compound & system & functional & remark & ¹⁷O quadrupolar coupling constant C_Q [MHz] & EFG asymmetry parameter η \\
\hline
a-InGaZnO₄ (low density, 5.24 g/cc) & O atom (bonded to 1 In, 1 Ga and 1 Zn; 3.23 Å from the defect) at an O vacancy holding one H (charge +1; as H on metal; the missing O was bonded to 2 In and 2 Zn; nearest metals In at 2.0 Å, Zn at 2.2 Å, In at 2.2 Å, Zn at 2.3 Å and Ga at 3.4 Å) & DFT (r2SCAN) & such values missed their lab check; a learned potential made the glass; the sign means little, as η is near 1 & 2.87 & 0.97 \\